Simulation summary

With rev-vdW-DF2, we obtain for the reaction Mo(PhMe)* + O* → Mo(cyclo[C(CH2)CHCHCHCHCH])* + OH* on Mo(110) (remark: the barrier may be far too high, as the path may not begin at the reactant's lowest pose) a C-H distance in the transition state (breaking bond) of 1.49 Å, a H-O distance in the transition state (forming bond) of 1.15 Å, a magnitude of the transition state's imaginary frequency (rigid slab) of 1008 cm-1, a net Bader charge on the adsorbate in the transition state of -1.57 e and a zero-point correction to the forward barrier of -0.11 eV.

With rev-vdW-DF2, we obtain for CH3CH2CH2* → CH3CHCH2* + H* on the Al-terminated RuAl(100) surface a C-H distance in the transition state (breaking bond) of 2.02 Å, a magnitude of the transition state's imaginary frequency (rigid slab) of 243 cm-1, a net Bader charge on the adsorbate in the transition state of -0.88 e and a zero-point correction to the forward barrier of -0.14 eV.

Calculations on the elementary step C2H4* + * → CH2CH* + H* on Pt(111) with rev-vdW-DF2 yield a C-H distance in the transition state (breaking bond) of 1.53 Å, a magnitude of the transition state's imaginary frequency (rigid slab) of 764 cm-1, a net Bader charge on the adsorbate in the transition state of 0.05 e and a zero-point correction to the forward barrier of -0.15 eV.

With rev-vdW-DF2, we obtain for the reaction Ru(CH2CHCHCH2)(PhEt)* → Ru(cyclo[C(CHCH3)CHCHCHCHCH])(CH2CHCHCH2)* + H* on Ru(0001) precovered with 7.5 H per nm² (1.59 nm² cell, PhEt: ethylbenzene) a C-H distance in the transition state (breaking bond) of 1.49 Å, a magnitude of the transition state's imaginary frequency (rigid slab) of 899 cm-1, a net Bader charge on the adsorbate in the transition state of -0.38 e and a zero-point correction to the forward barrier of -0.14 eV.

With rev-vdW-DF2, we obtain for the reaction tmeda* → CH3N(CH3)CH2CHN(CH3)CH3* + H* on Al/Co-terminated CoAl(110) (tmeda: tetramethylethylenediamine) (remark: the barrier may be too low, as DFT didn't follow the whole path) a C-H distance in the transition state (breaking bond) of 1.69 Å, a magnitude of the transition state's imaginary frequency (rigid slab) of 515 cm-1, a net Bader charge on the adsorbate in the transition state of -0.26 e and a zero-point correction to the forward barrier of -0.18 eV.

With rev-vdW-DF2, we obtain for the reaction CH2CC* + O* → CHCC* + OH* on Ir(211) a C-H distance in the transition state (breaking bond) of 1.47 Å, a H-O distance in the transition state (forming bond) of 1.19 Å, a magnitude of the transition state's imaginary frequency (rigid slab) of 1500 cm-1, a net Bader charge on the adsorbate in the transition state of -1.06 e and a zero-point correction to the forward barrier of -0.19 eV.

With rev-vdW-DF2, we obtain for the elementary step CH3C(CH2)(CH3)NH2* + * → CH3C(CH)(CH3)NH2* + H* on Ni(111) a C-H distance in the transition state (breaking bond) of 1.59 Å, a magnitude of the transition state's imaginary frequency (rigid slab) of 922 cm-1, a net Bader charge on the adsorbate in the transition state of -0.24 e and a zero-point correction to the forward barrier of -0.13 eV.

Calculations on the elementary step Rh(CH2CHCH2)3* + * → Rh(CH2CHCH2)2(CH2CHCH)* + H* on Rh(111) with rev-vdW-DF2 (remark: it probably has a faster way to split) yield a C-H distance in the transition state (breaking bond) of 1.57 Å, a magnitude of the transition state's imaginary frequency (rigid slab) of 832 cm-1, a net Bader charge on the adsorbate in the transition state of 0.08 e and a zero-point correction to the forward barrier of -0.21 eV.

Calculations on N(CH3)2* dissociation into CH3NCH2* and H* on the Si-terminated C49-TiSi2(021) surface (a < c < b) with rev-vdW-DF2 yield a C-H distance in the transition state (breaking bond) of 1.55 Å, a magnitude of the transition state's imaginary frequency (rigid slab) of 769 cm-1, a net Bader charge on the adsorbate in the transition state of -1.34 e and a zero-point correction to the forward barrier of -0.18 eV.

With rev-vdW-DF2, we obtain for the reaction CH3CH(CH3)NC(CH3)NC(CH3)CH3* → CH3CH(CH3)NC(CH3)NC(CH2)CH3* + H* on Cu(111) a C-H distance in the transition state (breaking bond) of 1.56 Å, a magnitude of the transition state's imaginary frequency (rigid slab) of 1012 cm-1, a net Bader charge on the adsorbate in the transition state of -0.42 e and a zero-point correction to the forward barrier of -0.19 eV.

With rev-vdW-DF2, we obtain for the reaction C2H6* → C2H5* + H* on Ru/Si-terminated CsCl-type RuSi(110) a C-H distance in the transition state (breaking bond) of 1.73 Å, a magnitude of the transition state's imaginary frequency (rigid slab) of 614 cm-1, a net Bader charge on the adsorbate in the transition state of -0.17 e and a zero-point correction to the forward barrier of -0.12 eV.

With rev-vdW-DF2, we obtain for the reaction acac* + O* → CH3C(O)CHC(CH2)O* + OH* on Co(0001) (acac: acetylacetonate) (remark: the barrier may be too low, as DFT didn't follow the whole path) a C-H distance in the transition state (breaking bond) of 1.50 Å, a H-O distance in the transition state (forming bond) of 1.15 Å, a magnitude of the transition state's imaginary frequency (rigid slab) of 1028 cm-1, a net Bader charge on the adsorbate in the transition state of -1.85 e and a zero-point correction to the forward barrier of -0.15 eV.